Simulation summary

zinc-blende BeS (space group F-43m), -1% uniaxial strain along [001] | DFT-PBE | ρ: 2.362 g/cc | mean distance to the closest neighbouring atom: 2.109 angstrom | shortest Be nearest-neighbour distance: 2.109 angstrom | first-shell Be bond distance (max.): 2.109 angstrom | average Poisson strain: 0.284 % [measured: unstrained BeS (cubic, F-43m): density = 2.36 g/cm³ (298 K)]
AlIn3PSb3 (space group Pmm2) | DFT-PBE | ρ: 4.950 g/cc | mean distance to the closest neighbouring atom: 2.716 angstrom | a: 4.494 angstrom | cell length b: 4.495 angstrom | unit-cell parameter c: 12.75 angstrom | average nearest-neighbor distance at the 4-coordinate P site: 2.649 angstrom